Simulation summary

compound  symmetry  case  method  a_iso(¹⁴N) [MHz]  axial part b of the ¹⁴N hyperfine interaction (A∥ = a_iso + 2b) [MHz]  ¹⁴N quadrupole coupling constant e²qQ/h [MHz]  Voronoi spin population of the atom [electrons]
wurtzite aluminium nitride  #186  Pd replacing Al, charge -1, spin 1, about Cs symmetry, nucleus: N with 3 Al at 1.81 to 1.85 Å and 1 Pd at 2.14 Å, 2.14 Å from the atom with the most spin, mean of 2 alike  DD-PBE0 on HSE06 geometries  3.73  2.29  1.06  0.117